Calculated properties

According to r2SCAN, Lu_{Pb} in rock-salt lead selenide (dopant: Lu, 12.5%) has a lattice constant a of 6.140 Å, a mean distance between the dopant and its 6 nearest neighbours of 2.891 Å and a volume change per atom of -1.834 %.